r²SCAN with HSE06 band edges predicts that C on the O site (CO) in SrSiO3 (space group #2) (Wyckoff position 2i (0.44, 0.69, 0.86)) has a (-/2-) CTL above the VBM of 3.73 eV and a (-/2-) CTL below the CBM of 2.47 eV. HSE predicts that H on the O site (HO) in C-type Sc2O3 has a (+/0) CTL above the VBM of 5.11 eV, a donor ionization energy (+/0) of 0.61 eV, an acceptor ionization energy (0/-) of 5.43 eV and a (0/-) CTL below the CBM of 0.29 eV.